DFT results

crystal  space group  case  functional  remark  result
gas-phase dissociative ionization e⁻ + Y(OMe) → Y⁺ + OCH3 + 2 e⁻  -  -  CCSD(T)//ωB97X-D3(BJ)  not checked against measurements; a ground state's spin is unsure  thermodynamic threshold (T = 0 K) 11.43 eV
4H-SiC (P63mc) with Al on 2.08% of the C sites (1.0×10²¹ cm⁻³)  -  periodic array of neutral dopants, site beside 4 Si (hexagonal), at the undoped r2SCAN lattice, site symmetry 3m, no spin-orbit coupling  HSE06 on r2SCAN geometries  not checked against measurements  theoretical intrinsic band gap of the host material 3.136 eV
HfO<sub>2</sub> (polar orthorhombic Pca2₁) doped with Al on 6.25% of the cation sublattice and charge-balanced by vacancies on 1.56% of O sites  -  (111) layer biaxially strained by +1%, one Hf<sub>30</sub>Al<sub>2</sub>O<sub>63</sub> quasirandom cell, no configurational averaging  DFT-LDA  not checked against measurements  a lattice parameter 5.193 Å; unit-cell parameter b 4.970 Å; cell length c 4.993 Å
FSG (SiOF) with 7 at.% F (modeled as Si<sub>36</sub>F<sub>8</sub>O<sub>68</sub>)  -  one triplet O2 molecule, at the limiting constriction of one model cell, a ring with 11 Si and 11 O, centered 2.22 Å from the closest atom of the gas-free glass, tightest contact O–O at 2.60 Å  r2SCAN+rVV10  not checked against measurements; the glass is a bond-switching model; the search can miss sites where the gas takes an electron or reacts  gas permeation barrier, taken as the maximum insertion energy along the easiest path through the glass with respect to the free gas 0.28 eV; E<sub>a</sub> for diffusion (highest transition state on the easiest route through the glass vs. the most stable site) 0.59 eV; ZPE correction to the activation energy of permeation 0.04 eV
SrCu<sub>2</sub>Sn<sub>2</sub>  C2/m  structure optimized with r2SCAN, axes chosen so that a > c > b  r2SCAN + Boltzmann transport with a constant mean free path  this method missed its lab check  295 K ordinary Hall coeff. (low field, avg. over directions, − for electrons, + for holes) 2.25 ×10⁻¹⁰ m³/C
wurtzite aluminum nitride  P6<sub>3</sub>mc  H<sub>i</sub>, at the chemical-potential limit giving the lowest formation energy, Δμ(H) = -0.71 eV (elemental reference)  r2SCAN with HSE06 band edges  not checked against measurements  formation energy in the +1 charge state with the Fermi level at the valence band maximum -0.31 eV; formation energy in the 0 charge state with the Fermi level at the valence band maximum 3.67 eV; formation energy in the -1 charge state with the Fermi level at the valence band maximum 6.18 eV; formation energy ΔE<sub>f</sub> with the Fermi level at the center of the bandgap 2.49 eV
intralayer S_i in freestanding 1L-WS<sub>2</sub> (2H, biaxial strain ε = +2%)  -  -  HSE06 hybrid DFT  the same atoms are lower as another defect; an unsure charge correction; such values missed their lab check  (0/2−) level relative to the valence band maximum 2.29 eV; (0/2−) level's depth below the conduction band minimum -0.41 eV; (0/-2) charge transition level relative to the vacuum level -3.74 eV
gaseous In(MeCp)  -  -  PBE0-D3(BJ)  -  d<sub>min</sub>(In-C), central atom to ligand 2.600 Å; longest In-C bond length, centre to ligand 2.630 Å; IAO partial charge of the central In atom 0.35 e; QTAIM charge on the central In 0.53 e
Hf<sub>0.5</sub>Zr<sub>0.5</sub>O<sub>2</sub> (polar orthorhombic Pca2₁) doped with Ca on 6.25% of the cation sublattice and charge-balanced by vacancies on 3.12% of O sites  -  zero external stress, random alloy modelled by one Hf<sub>15</sub>Zr<sub>15</sub>Ca<sub>2</sub>O<sub>62</sub> SQS  r2SCAN+rVV10  not checked against measurements  B<sub>VRH</sub> 210 GPa; VRH shear modulus 100 GPa
boron nitride (BN)  F-43m  coherent twin boundary on (111), twinned by rotation, not reflection, boundary recurring every 36 Å  TASK on r2SCAN geometries  not checked against measurements; a shift away from the gap comes only from the repetition  theoretical decrease in band gap -0.047 eV; valence band edge shift with respect to the perfect crystal 0.014 eV; conduction band minimum relative to that of the pristine bulk 0.061 eV
bilayer of α-In2Se3-type Ga2S3 (fourfold side up) on α-In2Se3-type Ga2S3 (fourfold side down) midway between AbBcA BcAaB and AbBcA CaBbC stacking  -  bottom-up stacking notation, uppercase anions  HSE06-D3(BJ) on r2SCAN+rVV10 geometries  not checked against measurements; sensitive to the layer spacing, which this method didn't relax  energy relative to AbBcA BcAaB stacking 26.02 meV per unit cell
reactant complex of the gas-phase protolysis ScCp3 + HCOOH → Sc(HCOO)Cp2 + CpH  -  singlet spin state  PBE0-D3(BJ)//ωB97X-D3(BJ)  not checked against measurements  enthalpy relative to the separated reactants at 298 K -61.7 kJ mol⁻¹
monoclinic hafnia  P2<sub>1</sub>/c  Zr<sub>Hf</sub>, most stable geometry for each charge state  HSE06 hybrid DFT  not checked against measurements  V<sub>rel</sub> (q = 0) 0.3 Å^3; slope of the defect formation energy versus biaxial strain in the (001) plane (tensile positive) for charge state 0 -10 meV/%; slope of defect formation energy vs. axial tensile strain, uniaxial stress in the [100] direction, q = 0 -1 meV/%
polar orthorhombic (Pca21) Hf0.5Zr0.5O2 with Gd on 12.5% of the cation sites, Ge on 6.25% of the cation sites and compensating vacancies on 3.12% of the O sites  -  stress-free, one quasi-random Hf13Zr13Gd4Ge2O62 cell, single domain, axis 1 the long one and 3 along the polarization as counted from fluorite  r2SCAN+rVV10  not checked against measurements  stiffness coefficient C44 64 GPa; stiffness coefficient C55 56 GPa; stiffness coefficient C66 91 GPa
densified vitreous SiO<sub>2</sub>  -  reaction Si-O + H2O → Si-OH + H-O of one molecule with one Si-O bond, in the final state of the reaction at Si in 4-fold O coordination, cleaving a typical 1.61 Å bond to O that linked 2 Si at an angle of 143°  r2SCAN+rVV10  the glass is a bond-switching model  net atomic charge on the attacked Si (Bader) 3.26 e; Bader charge on the leaving O atom -1.44 e; Bader charge q of the O from the incoming molecule -1.44 e; transferred-H Bader charge 0.64 e
P42/nmc tetragonal HfO<sub>2</sub>, Fe on 6.25% of cation sites, compensating O vacancies on 1.56% of O sites  -  zero external stress, random alloy modelled by one Hf<sub>30</sub>Fe<sub>2</sub>O<sub>63</sub> SQS  r2SCAN+rVV10  this method missed its lab check; the tetragonal cell is distorted, and is tetragonal only on average  ΔE vs. Pca2_1 32.9 meV per formula unit
one Sr interstitial in FSG (SiOF) with 7% F  -  charge state +2, E<sub>F</sub> at midgap, averaged over the lowest-energy site of each cell  r2SCAN meta-GGA  not checked against measurements; the glass is a bond-switching model  solution energy relative to bulk Sr -2.39 eV; E<sub>sol</sub> (ref. free Sr atom) -4.22 eV
regular C-C bond with added 2 F near the interface of SiO2 on the polar faces of 4H-SiC (model 4)  -  depth 1.1 Å in the 4H-SiC, SiO<sub>2</sub> on Si-face (0001), interface 1  HISS  one site in one model; the passivant doesn't stay bonded at the defect; the defect moves or rebonds away from this site; not checked against measurements  total binding energy with respect to 2 isolated F atoms (positive = stable), with the charge state held at -1 7.01 eV
gas-phase dissociation Si(OH)(OEt) → Si(OEt) + OH  -  -  B2GP-PLYP-D3(BJ)//ωB97X-D3(BJ)  not checked against measurements  bond dissociation energy (BDE) at 0 K 5.27 eV
cubic aluminum phosphide  -  Zn<sub>Al</sub>, q = -1  HSE06 hybrid DFT  -  Zn self-force constant (same in all directions) 7.2 eV/Å²
clean Ru(0001) surface  -  (cyclopentadienyl)tris(dimethylamido)hafnium adsorbed on a full inhibitor layer of iodoethane (bound by EtI → C2H4* + I* + ½ H2; 2.5 per nm²), less one molecule per cell,, 1.57 nm² of surface per supercell  rev-vdW-DF2//r2SCAN+rVV10  not checked against measurements  adsorption energy for molecular (undissociated) adsorption, negative if favorable -1.77 eV
free-standing ZrO<sub>2</sub> slab (parent phase: monoclinic P21/c, orientation: (110), cation layers: 8)  -  H<sub>2</sub>O adsorbed on both faces, 3 per 39 Å² on each  PBEsol on r2SCAN+rVV10 geometries  not checked against measurements; sensitive to the arrangement of H  absolute electrostatic potential energy difference between the vacuum regions on either side of the slab 0.01 eV
W  Im-3m  in tension along [221], other stresses relaxed  r2SCAN meta-GGA  -  minimum eigenvalue of the acoustic tensor at 22.5% tensile strain 16.9 GPa
reaction Al(CH3)2Cl* → Al(CH3)Cl* + CH3* on Al/Co-terminated CoAl(110) precovered with 1.9 (EtCp) per nm²  -  slab area 1.6 × 10⁻¹⁴ cm² per cell  RPBE//rev-vdW-DF2  the clean surface's value is doubtful; the clean surface's cell may differ in width  ΔΔE_TS (covered − clean, each vs. gas phase) 0.59 eV
amorphous Al<sub>2</sub>O<sub>3</sub> with 7.2 OH/nm²  -  reaction [C2F3O2]* + Mo(CO)6 → [C2F3O2]Mo(CO)5* + CO at a full inhibitor layer of CF3COOH (bound by CF3COOH + OH* → C2O2F3* + H2O; 3.6 per nm²), less one molecule per cell,, surface cell area 1.11 nm², p = 10 Pa  transition-state theory on rev-vdW-DF2//r2SCAN+rVV10  not checked against measurements; one patch of a glass that a learned potential made; the slab has a lower form; with estimated vibrations  base-10 logarithm of the per-site net rate in s⁻¹ at 150 °C, assuming no competing reactions -9.5; base-10 logarithm of the per-site net rate in s⁻¹ at 250 °C, assuming no competing reactions -7.7; base-10 logarithm of the per-site net rate in s⁻¹ at 350 °C, assuming no competing reactions -6.4
a 2-atom Mo cluster on Si(111), with one CH3 on each top Si atom  -  lowest form found, unreacted with the surface  rev-vdW-DF2  the same calculation in r2SCAN+rVV10 missed its lab check; an atom lies within the surface; includes the cost of raising sunken adatoms to the surface; rests on an intact structure that is metastable against reacting with the surface  E<sub>b</sub> = [n E<sub>adatom</sub>/slab − E<sub>cluster</sub>/slab − (n − 1) E<sub>slab</sub>]/n -0.13 eV; detachment energy of one atom to an isolated adatom -0.26 eV
initially bare TiN(100), after replacing 2.8 N per nm² by 2 O each  -  removal of one surface atom as TiO2(g), 0.71 nm² cell  r2SCAN+rVV10  not checked against measurements; a rebuilt layer, which a real surface needn't reach; an upper bound  minimum removal energy over the sites sampled, any ligands coming from the surface 6.24 eV
the reaction CH2CH(CH2)O* → CH2CHCH2* + O* on Ir(211)  -  -  harmonic transition-state theory on r2SCAN+rVV10//rev-vdW-DF2  the same calculation in rev-vdW-DF2 missed its lab check on barriers  log10 of the forward rate constant in s⁻¹ at 200 °C 6.3; log10 of the forward rate constant in s⁻¹ at 300 °C 7.6; log10 of the forward rate constant in s⁻¹ at 400 °C 8.5; 300 °C reverse rate constant per site at unit coverages, log10(k/s⁻¹) -7.8
gaseous Al(MeCp)(CH3)2  -  10 Pa in 100 Pa N<sub>2</sub>  unimolecular rate theory on ωB97M-V//PBE0-D3(BJ)  this method missed its lab check on main-group rates  log10 of an upper bound on the total one-step unimolecular decomposition rate in s⁻¹ at 100 °C -14.5; log10 of an upper bound on the total one-step unimolecular decomposition rate in s⁻¹ at 200 °C -8.6; log10 of an upper bound on the total one-step unimolecular decomposition rate in s⁻¹ at 300 °C -4.8; log10 of an upper bound on the total one-step unimolecular decomposition rate in s⁻¹ at 400 °C -2.1; minimum possible temperature for the overall single-step unimolecular decomposition rate to reach 0.01 s⁻¹ 405 °C
In-Zn-O in the amorphous phase (In:Zn at. ratio 1:1)  -  In atom (bonded to 5 O; to 6 O without the defect; 2.53 Å from the defect) at an O vacancy holding one H (charge +1; as H on metal; the missing O was bonded to 4 In; nearest metals In at 2.1 Å, In at 2.1 Å, In at 2.4 Å, In at 2.5 Å and In at 3.6 Å)  HSE06 on r2SCAN geometries  such values missed their lab check, which had only other elements; a learned potential made the glass  ¹¹⁵In quadrupolar coupling constant C_Q -252 MHz
O_i in a-InGaZnO<sub>4</sub>  -  at a site where it rests at charge 0 as a peroxide ion, with O bonded to In at 2.24 Å, In at 2.25 Å, In at 2.30 Å, and O bonded to Ga at 2.09 Å, Ga at 2.32 Å  HISS  a learned potential made the glass; not checked against measurements, and a related check on crystals missed; one site in one model  (0/2−) level's depth below the conduction band minimum 1.55 eV; (0/2−) level relative to the valence band maximum 1.70 eV
reaction Ti(CH3)2Cp2* → Ti(CH3)2(Cp)* + (Cp)* on Si-terminated C54-TiSi2(111)  -  -  harmonic transition-state theory on RPBE//rev-vdW-DF2  a much lower path may exist; DFT didn't follow the whole path; the reactant is unbound in this method, so this means little  log10 of the forward rate constant in s⁻¹ at 200 °C -2.5; log10 of the forward rate constant in s⁻¹ at 300 °C 0.2; log10 of the forward rate constant in s⁻¹ at 400 °C 2.2